Compound; Symmetry; System; experiment; Functional; Result
SrInCoO4; P-6; -; -; r²SCAN; net magnetic moment μ 0.2 Bohr magnetons per atom
In2AlPAs2; Cm; -; -; PBE+D3(BJ); hole effective mass (harmonic mean over directions) 0.125 m_0
ZrSi2CGe2; P3m1; -; -; PET-OMat-S (machine-learned potential); lowest zone-center optical phonon frequency (negative if imaginary) -27.48 cm^-1
CaAl2Si2-type BaCd2As2; P-3m1; -; -; PET-OMat-S (machine-learned potential); bulk elastic modulus 43 GPa
MoIrO6; P4/mmm; P = 20 GPa; -; PBE; ΔV/V_0 -7.702 %
MnFe2Pt3Ni6; Pmm2; -; -; PBEsol; "lattice parameter a 3.633 Å; b 3.637 Å; unit-cell edge length c 10.93 Å; crystal density 12.70 g cm⁻³; average nearest-neighbor distance ⟨d_NN⟩ 2.555 Å; shortest Mn–neighbor distance in the first coordination shell 2.570 Å"
tetragonal SrZrO3; I4/mcm; -; a = 5.85, c = 8.295 Å (tetragonal, high-temperature form, above 900 C), density = 5.3 g/cm³ (tetragonal perovskite, 1173 K, theoretical density); PBE; "lattice parameter a 5.804 Å; unit-cell edge length c 8.383 Å; crystal density 5.335 g cm⁻³; average nearest-neighbor distance ⟨d_NN⟩ 2.206 Å"
In2PAs; Cm; (001) in-plane biaxial strain of +1.6%, no out-of-plane cell relaxation; -; CHGNet 0.3.0 (machine-learned potential); "energy relative to the unstrained structure 3.960 meV/atom; avg. in-plane stress (+ = tension) 1.351 GPa"
Pb2OF5; C2/m; in the Sn2OF5 lattice; -; PBEsol; "average nearest-neighbor distance ⟨d_NN⟩ 2.077 Å; mean first-shell distance ⟨R⟩ for the Pb site 2.192 Å"
PbSnO2; P4mm; -; -; PBE+D3(BJ); lowest zone-center optical phonon frequency (negative if imaginary) 97.23 cm^-1
CoPtFe2; P2/m; -; -; PBE; average nearest-neighbor distance at the 12-coordinate Fe site 2.626 Å
VCr3Si4; R3; +2.4% biaxial strain in the (0001) plane; -; PBEsol; lattice strain perpendicular to the (0001) planes -1.668 %